Calculations on the C_Si–C_O center in quartz (SiO₂) (#154) (charge +1, spin 1/2, about C1 symmetry, nucleus: Si with 3 O at 1.60 to 1.62 Å and 1 C at 1.93 Å, 1.93 Å from the atom with the most spin) with HSE06 hybrid DFT (remark: the isotropic part lacks core polarization) yield a principal ²⁹Si hyperfine value (smallest in size) of 40.1 MHz, a principal ²⁹Si hyperfine value (middle in size) of 42.6 MHz and a principal ²⁹Si hyperfine value (largest in size) of 46.5 MHz.
Calculations on one Bi atom on a free-standing trigonal-prismatic (1H) WS₂ monolayer with two adjacent S top-bottom pairs missing with HSE06+rVV10 on r2SCAN+rVV10 geometries (remark: the same calculation in r2SCAN+rVV10 missed its lab check) yield an energy relative to the free atom (at the transition state for passing through) of 0.92 eV and an energy relative to an adatom on the pristine sheet (at the transition state for passing through) of 1.23 eV.
With scalar-relativistic Hartree-Fock, we obtain for a pair of neutral Cl and Cs atoms in vacuum (lowest-energy state found, with respect to the isolated atoms) (remark: not checked against measurements) an interaction energy (0.25 Å apart) of 9650.2 eV, an interaction energy (0.3 Å apart) of 6381.5 eV, an interaction energy (0.35 Å apart) of 4303.3 eV, an interaction energy (0.4 Å apart) of 3025.8 eV, an interaction energy (0.45 Å apart) of 2208.8 eV and an interaction energy (0.5 Å apart) of 1662.8 eV.
With PBE0-D3(BJ)/SMD//B3LYP-D4, we obtain for H₃O⁺-assisted cleavage of the Sn–O bond by HF in water for the Sn(OH)₃-OSn(OH)₃ cluster model of SnO₂ (with 3 extra waters treated explicitly, 1 mol L⁻¹ preassembled etchant, metal first coordinates the incoming group) (remark: this method missed its lab check; includes the metal's uptake of water; the metal may hold too few waters; forms with a further bridge, which can be much lower, were left out) a Gibbs energy of the reactant complex relative to the separated reactants (25 °C) of -79.3 kJ/mol, a Gibbs energy of the first transition state relative to the separated reactants (Sn-F forms, 25 °C) of -55.7 kJ/mol, a Gibbs energy of the intermediate relative to the separated reactants (with the bond whole and a new group other than water on the metal, 25 °C) of -118.6 kJ/mol, a Gibbs energy of the second transition state relative to the separated reactants (Sn-O breaks, 25 °C) of -77.2 kJ/mol and a Gibbs energy of the product complex relative to the separated reactants (25 °C) of -93.1 kJ/mol.
With r2SCAN meta-GGA, we obtain for diffusion of the Co vacancy along the coincidence interface of B20 CoSi(001) with Ti-terminated TiN(111) (near-coincidence 6:15 cell, rotated through 0°, TiN layer under 1.5% and -2.4% in-plane strain) (remark: this method missed its lab check; an idealized interface; the host has moments that may be an artifact; not relaxed in its magnetic state; the interface was relaxed in a higher electronic state) a segregation energy from the same defect in bulk CoSi (negative if bound) of -0.26 eV.
Calculations on F_Si in CoSi(100) (Co/Si-terminated, site depth 3.0 Å) (F does not stay on-site when relaxed) with rev-vdW-DF2 (remark: this method missed its lab check on pure metals; the clean slab may be magnetic) yield a substitution energy (F taken from gaseous HF minus ½ H2, Si returned to solid Si) of 4.06 eV.
Calculations on a Si dangling bond (backed by two O and one Si) with added NH2 near the interface of SiO2 on Si(110) (1.4 angstroms inside the SiO₂ (amorphous) from interface 1) with HSE06 hybrid DFT (remark: one site in one model) yield a net spin moment (charge state 0) of 0.00 μB.
Calculations on a pair of neutral Si and Cr atoms in vacuum (lowest-energy state found, with respect to the isolated atoms) with scalar-relativistic MP2 (remark: not checked against measurements) yield an interaction energy (1.8 Å apart) of 1.051 eV and an interaction energy (2 Å apart) of -0.266 eV.
Calculations on a free-standing (110) film of 8 cation layers cut from monoclinic (P21/c) HfO2 (with 1 HCl taken up on each face per 38 Å² cell) with r2SCAN+rVV10 (remark: not checked against measurements) yield a mean cation Bader charge in cation layer 1 (counted from the surface, mean of both faces) of 2.60 e, a mean cation Bader charge in cation layer 2 (counted from the surface, mean of both faces) of 2.66 e, a mean cation Bader charge in cation layer 3 (counted from the surface, mean of both faces) of 2.65 e and a mean cation Bader charge in cation layer 4 (counted from the surface, mean of both faces) of 2.65 e.
With transition-state theory on r2SCAN+rVV10, we obtain for the reaction Hf(OtBu)4 → Hf(OtBu)3* + OtBu* (Hf(OtBu)4 = tetrakis(tert-butoxo)hafnium) at a full inhibitor layer of bis(dimethylamino)dimethylsilane (bound by SiMe2(NMe2)2 → SiC4H12N* + C2H6N*; 1.3 per nm²) on W (110), bare (A = 1.48 nm², P = 10 Pa) (remark: not checked against measurements; from a constrained structure, not a true saddle; the final products' energy is unknown; the inhibitors move aside, over an unknown barrier; with estimated vibrations) a log10 of the net rate per site in s⁻¹, ignoring competing reactions (150 °C) of -34.2, a log10 of the net rate per site in s⁻¹, ignoring competing reactions (250 °C) of -29.0 and a log10 of the net rate per site in s⁻¹, ignoring competing reactions (350 °C) of -25.5.
Calculations on the gas-phase dissociative ionization e⁻ + Au(PMe3) → Au + PMe3⁺ + 2 e⁻ with PBE0-D3(BJ)//ωB97X-D3(BJ) (remark: not checked against measurements) yield a thermochemical threshold energy at 0 K of 9.02 eV.
Calculations on gamma-TiCu ((111) surface orientation, in-plane transport direction orthogonal to [11̄0], no grain boundaries, purely diffuse surface scattering) with r2SCAN + a Boltzmann size-effect model (remark: not checked against measurements; its bulk resistivity comes from a calculation that missed its lab check) yield a square-wire resistivity at 295 K (5 nm wide) of 55.7 μΩ cm, a square-wire resistivity at 295 K (10 nm wide) of 39.8 μΩ cm and a square-wire resistivity at 295 K (20 nm wide) of 31.9 μΩ cm.
With HISS, we obtain for Ge on Si's site next to a vacancy of N in beta-Si3N4 (P63/m) (on the N site with 3 Si neighbours at a mean 1.73 Å, net spin 1 μB at charge 0 and 0 μB at charge -1, in a metastable form at charge -1) (remark: such values missed their lab check) an emission width at 0 K (electron capture at charge 0) of 0.57 eV and an emission width at 0 K (hole capture at charge -1) of 0.57 eV.
With ωB97X-D3(BJ), we obtain for an intermediate complex in the ligand exchange MoOCl₄ + Al(C₂H₅)₃ → MoO(C₂H₅)Cl₃ + Al(C₂H₅)₂Cl in the gas phase (on the singlet surface but off the reaction path, with the old bonds as well as the new) an entropy at 298 K and 1 bar relative to the separated reactants of -192.3 J/(mol K), a Mo-H distance (additional bond between the two reactants) of 2.27 Å, a Mo-H Mayer bond order (additional bond between the two reactants) of 0.13 and a total Hirshfeld charge on the first reactant's atoms of 0.19 e.
Calculations on a non-defective Al–O bond near the a-Al₂O₃/In₂O₃(001) (bixbyite) interface (0.4 Å into the amorphous Al2O3 from interface 1, total charge 0, reaction: Al-O + H2O → Al-OH + H-O) with HISS (remark: one path at one site in one model; the bonds that change differ from those named; an end point may not be fully relaxed; not checked against measurements) yield an energy of the transition state relative to the neutral site alone and H2O in the gas of 1.50 eV and an energy of the final state relative to the neutral site alone and H2O in the gas of 0.60 eV.
Calculations on the Oᵢ–W_In center in InGaZnO₄ (#10) (row-ordered Ga/Zn, charge state +1, at the In site coordinated by 6 O (2.17–2.23 Å)) with r2SCAN meta-GGA yield a Bader charge of O (one atom 1.0 Å from the defect's centre) of -1.11 e, a Bader charge of O (mean over 2 atoms 1.9 Å from the defect's centre, the lower in value of 2 sorts there) of -1.17 e, a Bader charge of O (one atom 1.9 Å from the defect's centre, the higher in value of 2 sorts there) of -1.11 e, a Bader charge of In (mean over 2 atoms 2.6 Å from the defect's centre) of 1.90 e, a Bader charge of O (mean over 3 atoms 2.9 Å from the defect's centre) of -1.26 e and a Bader charge of Zn (one atom 3.0 Å from the defect's centre) of 1.35 e.
With r2SCAN+rVV10//rev-vdW-DF2, we obtain for CH3C(CH2)OH adsorbed on Cu(111) (remark: the same calculation in rev-vdW-DF2 missed its lab check) an adsorption energy (negative if bound) of -0.83 eV and a formation energy (against CH4(g), H2O(g) and H2(g)) of 2.90 eV.
Calculations on the reaction P-O + H2O → P-OH + H-O of one molecule with one P-O bond in Si₂₈B₆P₄O₇₅ glass (a borophosphosilicate with Si, B and P in the atomic proportions 14:3:2) (one representative 1.56 Å P–O bond in a 151° P–O–Si linkage, with 4 O ligands on the attacked P and 1 P and 1 Si on the leaving O) with r2SCAN+rVV10 (remark: the glass is a bond-switching model) yield a zero-point correction to the reaction energy (from the free gas and the empty glass) of 0.10 eV.
With PBEsol at r2SCAN's lattice, we obtain for the Hᵢ–N_O center in HfSiO₄ (#141) (charge 0, C1 symmetry, local vibrational mode: the 2nd highest of 3, a bend or wag of H across its bond to N) (remark: may lie within the host's longitudinal optical band) a harmonic wavenumber of 1108 cm-1.
Calculations on the aqueous conversion of [Pb(C3H4N2)(OH)(H2O)2]⁺ (seesaw, singlet, ligand bound by 1 ring N, protonated at ring N) to [Pb(C3H3N2)(H2O)3]⁺ (seesaw, singlet, ligand bound by 1 ring N) (balanced by liquid water; ligand, in any protonation state: imidazole) with r2SCAN-D4/SMD//B3LYP-D4 with no outer waters (remark: not checked against measurements) yield a standard Gibbs energy change at 25 °C of 22.5 kJ/mol.
With r2SCAN+rVV10//rev-vdW-DF2, we obtain for N atom adsorbed on the Si-terminated Mo₅Si₃(110) surface (remark: the same calculation in rev-vdW-DF2 missed its lab check) a formation energy (against NH3(g) and H2(g)) of -0.07 eV.
Calculations on the reaction AsH2C(CH3)3(g) → AsHC(CH3)3* + H* (dissociative adsorption) at neighbouring atoms of two dimers in one row (bare Si and bare Si) on clean Si(001)-2×1 (2.36 nm² cell) with rev-vdW-DF2//r2SCAN+rVV10 (remark: not checked against measurements) yield an adsorption energy before reaction (negative if bound) of -1.31 eV.
With RPBE on r2SCAN+rVV10 geometries, we obtain for one Fe atom on free-standing graphene with a divacancy whose 4 rim atoms are replaced by O (remark: the same calculation in r2SCAN+rVV10 missed its lab check; a lower state that displaces an atom of the sheet isn't counted) a binding energy (at its deepest site, against the free atom, positive if bound) of 0.84 eV and an energy relative to an adatom on the pristine sheet (at its deepest site) of -0.87 eV.
With DFT (PBEsol), we obtain for rutile TiO₂ with 2 Ti replaced by Al and 1 oxygen vacancy in a supercell of 8 formula units (most stable configuration found, fully relaxed cell, monoclinic Cm, parent rutile axes with a ≤ b, monodomain, constant strain, T = 0 K) (remark: the same calculation in r2SCAN+rVV10 missed its lab check; a lower form of the rutile cell exists; undoped rutile TiO2 comes out much too soft) a mean static permittivity of 45.3, a static permittivity along a of 29.1, a static permittivity along b of 29.1 and a static permittivity along c of 77.6.